First-principles data

reidite-type HfSiO4
functional: PBE0
formation energy per atom: -3.24 eV/atom
observed: HfSiO4 (hafnon (zircon structure), I41/amd): formation enthalpy = -2050.6 kJ/mol, or -3.5422 eV/atom (298 K, drop solution calorimetry)

orthorhombic Na5CuO2(CO3) (#25)
functional: hybrid DFT (HSE06)
formation energy per atom: -1.44 eV/atom

orthorhombic Sr3Ti2Tc2O11 (#35)
functional: r²SCAN+U
formation energy per atom: -2.88 eV/atom

cubic Y3ZrIn4 (#229)
functional: DFT (PBE)
formation energy per atom: -0.39 eV/atom

orthorhombic UVSe3 (#62)
functional: DFT (r2SCAN)
formation energy per atom: -1.41 eV/atom

monoclinic Cs4Sb2O5 (#8)
functional: r²SCAN+rVV10
formation energy per atom: -1.70 eV/atom

monoclinic Na3Li(SO4)2 (#5)
functional: DFT (PBEsol)
formation energy per atom: -1.89 eV/atom

monoclinic CuBe2F6 (#12)
functional: DFT (r2SCAN)
formation energy per atom: -2.88 eV/atom

tetragonal PbSe (#129)
functional: DFT (PBE)
formation energy per atom: -0.39 eV/atom
observed: PbSe (Fm-3m): formation enthalpy = -102.93 kJ/mol

UTc2 (Cmcm)
functional: DFT (r2SCAN)
formation energy per atom: -0.07 eV/atom

orthorhombic Cu2PtSe6 (#58)
functional: DFT (r2SCAN)
formation energy per atom: -0.20 eV/atom

rhombohedral Mn4H9 (#166)
functional: DFT (r2SCAN)
formation energy per atom: 0.08 eV/atom

cubic Au3TlIn8 (#221)
functional: DFT (r2SCAN)
formation energy per atom: -0.19 eV/atom

cubic Ba(PF6)2 (#205)
functional: r²SCAN+rVV10
formation energy per atom: -3.20 eV/atom

rhombohedral CaAu2Al (#166)
functional: DFT (r2SCAN)
formation energy per atom: -0.68 eV/atom

hexagonal Cs3Sb (#194)
functional: HSE06+D3
formation energy per atom: -0.44 eV/atom